First-principles data

## short-circuited Ru(0001)/Hf0.5Zr0.5O2(111)/Ru(0001) capacitor with a polar Pca2_1 film, 6 cation planes thick, ordered alloy, hcp Ru strained to fit the film, abrupt single-domain model, polarization counted from cubic fluorite, with In in place of all the outermost cations and 1/2 O removed for each outermost cation at its top interface, polarized toward the top interface
PBEsol on r2SCAN+rVV10 geometries results
remark: not checked against measurements
change in electron barrier height at the top interface relative to the stoichiometric interface: 0.83 eV

## Au(111) surface carrying 20.6 adsorbed fluorine atoms per nm², with no termination before adsorption, 0.87 nm² cell
r2SCAN+rVV10 results
remark: a rebuilt layer, which a real surface needn't reach; this method missed its lab check on level shifts
work function (WF): 7.55 eV
shift in work function (ΔΦ) caused by the surface modification: 2.28 eV

## interstitial H near the interface of Al2O3 on Ge(001), 0.9 Å into the amorphous Al2O3 from interface 1, the upper (001) face of Ge against Al2O3, bonded to 1 O at charge +1, bonded to 1 O at charge -1, Fermi level at the VBM of Ge, against H2 molecules
DFT-HSE06 results
remark: one site in one model; not checked against measurements
E_f (q = +1): -0.73 eV

## the aqueous cleavage of the Si-Br bond of Si(SiH3)3-Br (a cluster model of silicon after a halogen's etch) by F⁻, no further explicit waters, etchant at 1 mol/L, direct path with no adduct
DLPNO-CCSD(T)/CBS//B3LYP-D4 plus ωB97M-V/SMD solvation results
remark: this method missed its lab check; with so few waters the separated reactants lie too high, so the etchant seems too reactive
ΔG_RC relative to isolated reactants (T = 25 °C): 17.2 kJ/mol
free energy of the product complex with respect to the isolated reactants at 25 °C: -115.9 kJ/mol